DFT results

compound, space group, case, method, remark, result
CrRu₃, P6₃/mmc, "(0001) surface, 8.4 Å film", GGA-PBEsol, -, average nearest-neighbor distance 2.440 Å; slab thickness between the outermost nuclei 6.181 Å; minimum nearest-neighbour distance 2.430 Å
Hf2Co2In, -, "(100) film, about 7 Å thick (on the ordered crystal's own axes)", r²SCAN, -, WF 3.75 eV
LaY₂Ag₃, P4/mmm, -, PET-OMat-S (machine-learned potential), -, mean atomic volume 25.5 Å3/atom
La2ScIr4Sb3, C222, "Pd substituting for Ir (site 1 of 3), 1 in 12", optB86b-vdW, -, electronic density of states near the Fermi level (within about 0.4 eV) 0.667 states/eV per atom
WAl₄, Cm, "point defect Sb_W (11-fold site), 1 in 6", PET-MAD-S 1.6 (machine-learned potential), -, substitution energy 2.44 eV
diamond cubic Si, Fd-3m, "(311) surface, 9.8 Å film, hydrogen-capped", GGA-PBEsol, -, conduction band minimum below the vacuum level 3.77 eV
InGa₃Sb₂Bi₂, C2, -, HSE, doubtful: it includes the strain energy of another functional's geometry, formation energy -0.13 eV/atom
Mo₃Al₈, C2/m, "(100) surface, 9.0 Å film", HSEsol, doubtful: it includes the strain energy of another functional's geometry, surface energy 2.68 J/m2